With r²SCAN, we obtain for an O atom (neighbours Zn at 1.85 Å (which has 3 O), In at 2.06 Å (5 O), In at 2.15 Å (5 O); 3.59 Å from the defect) at an O vacancy holding one H (charge 0; as H on metal; the missing O was bonded to 2 In and 1 Zn; nearest metals In at 1.6 Å, Zn at 2.4 Å, In at 2.4 Å, Ga at 3.0 Å and In at 3.7 Å) in low-density amorphous InGaZnO4 (4.75 g/cm³) (remark: a learned potential made the glass; it may ionize in a larger cell; this form is never the stable one in HSE06) a net s spin on the atom (in its PAW sphere) of 0.007 electrons and a net p spin on the atom (in its PAW sphere) of 0.060 electrons.
Calculations on an O atom (neighbours Ga at 1.80 Å (which has 4 O), Ga at 1.85 Å (4 O), Ga at 2.30 Å (4 O); 2.71 Å from the defect) at an O vacancy (charge +1; the missing O was bonded to 2 Ga and 1 Zn; nearest metals Ga at 1.7 Å, Ga at 2.5 Å, Zn at 2.6 Å, Ga at 2.9 Å and Ga at 3.5 Å) in amorphous mixed oxide of indium, gallium and zinc in the atomic proportions 1:4:1 with HSE06 on r2SCAN geometries (remark: a learned potential made the glass; it may ionize in a larger cell; this form is never the stable one in HSE06) yield a net s spin on the atom (in its PAW sphere) of 0.014 electrons and a net p spin on the atom (in its PAW sphere) of 0.027 electrons.
With LAK on r2SCAN geometries, we obtain for an O atom (neighbours Ga at 1.84 Å (which has 3 O), Ga at 1.88 Å (4 O), Zn at 2.01 Å (3 O); 2.56 Å from the defect) at an O vacancy holding one H (charge 0; as H on metal; the missing O was bonded to 2 Ga and 2 Zn; nearest metals Zn at 1.8 Å, Ga at 2.1 Å, Zn at 2.6 Å, Ga at 2.8 Å and Zn at 3.1 Å) in a-GaZnO (Ga:Zn = 1:1) (remark: a learned potential made the glass; it may ionize in a larger cell; this form is never the stable one in HSE06) a net s spin on the atom (in its PAW sphere) of 0.008 electrons and a net p spin on the atom (in its PAW sphere) of 0.047 electrons.
With LAK on r2SCAN geometries, we obtain for a Ga atom (neighbours O at 1.88, 1.92, 2.00, 2.01 and 2.03 Å; nearest metal Ga at 2.85 Å; 4.36 Å from the defect) at an O vacancy with two H 2.3 and 2.4 Å away (charge +1; as H2; the missing O was bonded to 3 Ga; the metals nearest to the vacant site are Ga at 1.7 Å, Ga at 2.6 Å, Ga at 2.8 Å, Ga at 2.9 Å and Ga at 3.4 Å) in a-GaZnO (Ga:Zn = 5:1) (remark: a learned potential made the glass; this form is never the stable one in HSE06) a net s spin on the atom (in its PAW sphere) of 0.004 electrons, a net p spin on the atom (in its PAW sphere) of 0.003 electrons and a net d spin on the atom (in its PAW sphere) of 0.001 electrons.
With LAK on r2SCAN geometries, we obtain for a Zn atom (neighbours O at 1.92, 1.96, 2.05 and 2.08 Å; nearest metal Ga at 2.82 Å; 5.16 Å from the defect) at an O vacancy (charge +1; the missing O was bonded to 2 Ga and 1 Zn; nearest metals Ga at 1.9 Å, Zn at 2.2 Å, Ga at 2.7 Å, Ga at 3.1 Å and Ga at 3.3 Å) in a-GaZnO (Ga:Zn = 2:1) (remark: a learned potential made the glass; this form is never the stable one in HSE06) a net s spin on the atom (in its PAW sphere) of 0.003 electrons, a net p spin on the atom (in its PAW sphere) of 0.003 electrons and a net d spin on the atom (in its PAW sphere) of 0.002 electrons.
Calculations on an O atom (neighbours Ga at 1.86 Å (which has 3 O), Ga at 1.86 Å (5 O), In at 2.17 Å (5 O); 2.96 Å from the defect) at an O vacancy with one H 2.5 Å away (charge 0; as H on metal; the missing O was bonded to 1 In and 3 Ga; the metals nearest to the vacant site are Ga at 1.8 Å, Ga at 2.0 Å, Ga at 2.3 Å, In at 2.6 Å and Ga at 3.2 Å) in a-InGaO (In:Ga = 1:2) with r²SCAN (remark: a learned potential made the glass; this form is never the stable one in HSE06) yield a net s spin on the atom (in its PAW sphere) of 0.005 electrons and a net p spin on the atom (in its PAW sphere) of 0.033 electrons.
With r²SCAN, we obtain for an H atom (neighbours Ga at 1.70 Å (which has 4 O), In at 2.04 Å (2 O); nearest O at 2.54 and 2.68 Å) at an O vacancy holding one H (charge 0; as H on metal; the missing O was bonded to 1 In, 1 Ga and 1 Zn; nearest metals Ga at 1.7 Å, Zn at 1.9 Å, In at 2.5 Å, In at 3.7 Å and In at 3.9 Å) in amorphous mixed oxide of indium, gallium and zinc in the atomic proportions 2:1:1 (remark: a learned potential made the glass; it may ionize in a larger cell; this form is never the stable one in HSE06) a net s spin on the atom (in its PAW sphere) of 0.020 electrons.
With r²SCAN, we obtain for an O atom (neighbours Zn at 1.96 Å (which has 4 O), In at 2.09 Å (5 O), Zn at 2.12 Å (5 O), In at 2.19 Å (4 O); 3.59 Å from the defect) at an O vacancy holding one H (charge 0; as H on metal; the missing O was bonded to 3 In; nearest metals In at 2.1 Å, In at 2.2 Å, In at 2.8 Å, In at 3.5 Å and Zn at 3.6 Å) in a-InZnO (In:Zn = 1:5) (remark: a learned potential made the glass; it may ionize in a larger cell; this form is never the stable one in HSE06) a net s spin on the atom (in its PAW sphere) of 0.006 electrons and a net p spin on the atom (in its PAW sphere) of 0.050 electrons.
With HSE06 on r2SCAN geometries, we obtain for an In atom (neighbours O at 2.11, 2.14, 2.19, 2.24, 2.27 and 2.40 Å; nearest metal Ga at 2.93 Å; 4.45 Å from the defect) at an O vacancy holding one H (charge 0; as H on metal; the missing O was bonded to 1 In and 2 Ga; nearest metals In at 2.1 Å, Ga at 2.1 Å, Ga at 2.2 Å, Ga at 3.1 Å and In at 3.4 Å) in a-InGaO (In:Ga = 1:1) (remark: a learned potential made the glass; this form is never the stable one in HSE06) a net s spin on the atom (in its PAW sphere) of 0.002 electrons, a net p spin on the atom (in its PAW sphere) of 0.001 electrons and a net d spin on the atom (in its PAW sphere) of 0.000 electrons.
Calculations on an H atom (neighbours Zn at 1.60 Å (which has 3 O), Zn at 1.89 Å (4 O); nearest O at 2.78 and 2.78 Å) at an O vacancy holding one H (charge 0; as H on metal; the missing O was bonded to 1 Ga and 2 Zn; nearest metals Zn at 1.7 Å, Ga at 1.8 Å, Zn at 2.1 Å, Zn at 3.1 Å and Zn at 3.2 Å) in amorphous In-Ga-Zn oxide (In:Ga:Zn = 1:1:4) with r²SCAN (remark: a learned potential made the glass; it may ionize in a larger cell; this form is never the stable one in HSE06) yield a net s spin on the atom (in its PAW sphere) of 0.038 electrons.